formula  space group  case  method  remark  result
Zn2Ga  #139  Ge(Ga) center, substituted fraction x = 1/9  r²SCAN+SOC  doubtful: the cells may differ in a second way, such as a distortion that only some of them made, so their differences needn't come from the stated change  electronic density of states near the Fermi level (within about 0.4 eV) 0.235 states/eV per atom
Mg3IrZn8  #156  Mn(Mg) center (next to 4 Mg and 12 Zn), substituted fraction x = 1/9  r²SCAN+rVV10  -  electronic density of states near the Fermi level (within about 0.4 eV) 0.236 states/eV per atom; spin polarisation in the vicinity of the Fermi level -15.02 %; net spin magnetisation per cell 2.398 Bohr magnetons; highest spin moment of any atom 3.924 Bohr magnetons
Ta4NbGe3  #140  -  DFT (PBEsol)  -  electronic density of states near the Fermi level (within about 0.4 eV) 0.514 states/eV per atom; shear modulus (VRH average) 108.0 GPa; Young's modulus (Voigt–Reuss–Hill average) 276.4 GPa; stiffness matrix element C11 400.5 GPa; stiffness matrix element C12 139.4 GPa; stiffness matrix element C13 118.4 GPa
Zr4AlC2Sb  #187  Zr(Sb)^{0} center, 32-atom supercell  r2SCAN meta-GGA  -  electronic density of states near the Fermi level (within about 0.4 eV) 0.474 states/eV per atom
TaWS3Se  #6  H(i)^{0} center, 24-atom supercell  r²SCAN+D3(BJ)  -  electronic density of states near the Fermi level (within about 0.4 eV) 0.338 states/eV per atom
AuAs2F12  #2  -  HSE06+D3(BJ)  -  electronic density of states near the Fermi level (within about 0.4 eV) 0.165 states/eV per atom
Au2Ag7Sn3  #38  Li(Au) center, substituted fraction x = 1/6  HSE06 hybrid DFT  doubtful  electronic density of states near the Fermi level (within about 0.4 eV) 0.279 states/eV per atom
Ta2Cr  #139  Sb(Cr) center, substituted fraction x = 1/9  r²SCAN+rVV10  -  electronic density of states near the Fermi level (within about 0.4 eV) 0.827 states/eV per atom
Sr3Au2In7  C2/m  Ga substituting for In (7-fold site), 1 in 21  r2SCAN meta-GGA  -  electronic density of states near the Fermi level (within about 0.4 eV) 0.391 states/eV per atom
Fe3Co5Pd2  #156  -  DFT (PBEsol)  -  electronic density of states near the Fermi level (within about 0.4 eV) 1.261 states/eV per atom; spin polarisation in the vicinity of the Fermi level -44.70 %; highest spin moment of any atom 2.665 Bohr magnetons
ScHf4N4  #87  V(Sc)^{0} center, 36-atom supercell  r2SCAN meta-GGA  -  electronic density of states near the Fermi level (within about 0.4 eV) 0.301 states/eV per atom
La8Ir3RhAu3  #166  -  MS0  -  electronic density of states near the Fermi level (within about 0.4 eV) 0.571 states/eV per atom
Sc2Ti2Sn2O  #139  F(O) center, substituted fraction x = 1/5  r²SCAN+rVV10+SOC  -  electronic density of states near the Fermi level (within about 0.4 eV) 0.843 states/eV per atom
Sc4IrPt2Zn  #166  Mg(Sc) center (8-fold site), substituted fraction x = 1/16  r²SCAN+SOC  -  electronic density of states near the Fermi level (within about 0.4 eV) 0.442 states/eV per atom
RuPt2  #139  H(i)^{0} center, 27-atom supercell  HSE06 hybrid DFT  -  electronic density of states near the Fermi level (within about 0.4 eV) 0.912 states/eV per atom
Sc2PTe2  -  sheet  SG4  -  electronic density of states near the Fermi level (within about 0.4 eV) 0.497 states/eV per atom
NbPtCu2Ni2  #44  -  DFT (PBEsol)  -  electronic density of states near the Fermi level (within about 0.4 eV) 0.609 states/eV per atom; mixing energy relative to NbPtCu4 and NbPtNi4 in the F-43m structure 2.561 meV/atom
LaGa2SiGe  #156  -  WC  -  electronic density of states near the Fermi level (within about 0.4 eV) 0.354 states/eV per atom
Sn7SiGe8  Cm  neutral Ge vacancy (site 8 of 8), 48-atom cell  HSE06 hybrid DFT  doubtful: a label or description may not fit the structure that was computed  electronic density of states near the Fermi level (within about 0.4 eV) 0.129 states/eV per atom
anti-rutile dititanium nitride  -  Nb(Ti) center, substituted fraction x = 1/16  rev-vdW-DF2  -  electronic density of states near the Fermi level (within about 0.4 eV) 0.516 states/eV per atom
W2V2S5Se3  #156  -  MS-PBEl  -  electronic density of states near the Fermi level (within about 0.4 eV) 0.162 states/eV per atom; spin polarisation in the vicinity of the Fermi level -42.41 %; highest spin moment of any atom 1.003 Bohr magnetons
Cu2PdGeSe4  #121  Sb(Se) center, substituted fraction x = 1/16  r²SCAN+SOC  -  electronic density of states near the Fermi level (within about 0.4 eV) 0.508 states/eV per atom
Co2FeAl  Fm-3m  Ti substituting for Co, 1 in 16  DFT (PBEsol)  doubtful  electronic density of states near the Fermi level (within about 0.4 eV) 0.521 states/eV per atom; spin polarisation in the vicinity of the Fermi level -9.78 %; net spin magnetisation per cell 35.75 Bohr magnetons; highest spin moment of any atom 2.724 Bohr magnetons
Ti2Zr2MoC5  #160  -  r2SCAN meta-GGA  -  electronic density of states near the Fermi level (within about 0.4 eV) 0.242 states/eV per atom